DFT results

Within r2SCAN meta-GGA, Mo$_5$V$_4$ (C2/m, monoclinic) is found to have a formation energy of -0.1 eV/atom.